Simulation summary

Crystal & Space group & Case & Theory & Remark & Substitution energy [eV] \\
\hline
La3InO6 & Cmc21 & As substituting for O (site 4 of 4), 1 in 24 & r2SCAN+D3(BJ)-ATM & doubtful: it includes the strain energy of another functional's geometry & 5.78 \\